When HfZrCO (space group R3m) is calculated with r²SCAN, the volume is 12.4 Å³ per atom.
We ran r²SCAN on K3ZnH5 (space group I4/mcm) and found that its electron density of states mass is 1.9 m_e, its effective density of conduction states at 300 K is 6.7e+19 per cm³, its distance to the next conduction band is 0.00 eV, its hole mass is 2.5 m_e, its hole density of states mass is 2.3 m_e and its effective density of valence states at 300 K is 8.6e+19 per cm³.
When Na3Bi3US8 (space group R-3m) is calculated with r2SCAN+rVV10, the mean electron effective mass is 4.90 electron masses.
We ran r²SCAN on ZnSn4 (space group I4/mmm) and found that its states at Fermi level with spin-orbit coupling is 0.45 per eV per atom.
When MgBeSn2As4 (space group I-4) is calculated with r2SCAN+rVV10, the mean Bader basin volume (Mg) is 6.9 Å³, the mean Bader basin volume (Be) is 2.8 Å³, the mean Bader basin volume (Sn) is 24.6 Å³ and the mean Bader basin volume (As) is 34.4 Å³.
We ran r²SCAN on Ba2PdGa3Sn4 (space group P-4m2) and found that its volume is 26.4 Å³ per atom.
When HfGe2F8 (space group C2/m) is calculated with r2SCAN+rVV10, the electron mass within layers is 1.2 m_e, the electron density of states mass is 3.6 m_e, the effective density of conduction states at 300 K is 1.7e+20 per cm³, the distance to the next conduction band is 0.30 eV, the hole mass is 2.6 m_e and the hole mass within layers is 2.7 m_e.
We ran r²SCAN on LaVSi3 (space group P63/mmc) and found that its quadrupole coupling size (V) is 1.15 MHz, its highest NQR line (V) is 0.247 MHz, its field gradient Vzz (Si) is 1.12 ×10²¹ V/m² and its field gradient's asymmetry (Si) is 0.89.
We ran r2SCAN+rVV10 on Rb4LiPa3Te8 (space group R-3m) and found that its net magnetic moment is 0.25 μB per atom.
We ran r2SCAN+rVV10 on Si3O2Cl8 (space group Pnma) and found that its mean Bader basin volume (Si) is 3.7 Å³, its mean Bader basin volume (O) is 17.6 Å³ and its mean Bader basin volume (Cl) is 34.7 Å³.
When Sr2GdWO6 (space group C2/m) is calculated with r2SCAN+U shifted to the HSE06 gap, the refractive index at long wavelengths is 2.14, the electronic permittivity is 4.58, the refractive index at 589 nm is 2.23, the birefringence at long wavelengths is 0.044, the birefringence at 589 nm is 0.081 and the onset of direct absorption at 1 per μm is 2.63 eV.
When Sr7Au5 (space group C2/m) is calculated with r²SCAN, the states at the Fermi level per eV per atom of its element (Sr 4d) is 0.48 and the states at the Fermi level per eV per atom of its element (Au 5d) is 0.020.
When YCo4In (space group F-43m) is calculated with r²SCAN, the site moments (Y) is -0.23 μB and the site moments (Co) is 1.86 μB.
When Y2Rh5Zn2Sn (space group P4/mbm) is calculated with r²SCAN, the field gradient Vzz (Y) is -4.68 ×10²¹ V/m², the field gradient's asymmetry (Y) is 0.20, the field gradient Vzz (Zn) is -4.68 ×10²¹ V/m², the field gradient's asymmetry (Zn) is 0.27, the quadrupole coupling size (Zn) is 13.8 MHz and the highest NQR line (Zn) is 4.08 MHz.
When TlCd2NpO6 (space group R3) is calculated with r2SCAN shifted to the HSE06 gap, the refractive index at 589 nm (across c) is 2.42 and the refractive index at 589 nm (along c) is 2.59.
When Sc5IrCu4 (space group P4/mmm) is calculated with r²SCAN, the interband ε2 (0.5 eV) is 74, the interband ε2 (0.75 eV) is 28, the interband ε2 (1 eV) is 18, the interband ε2 (1.25 eV) is 11, the interband ε2 (1.5 eV) is 11 and the interband ε2 (2 eV) is 7.8.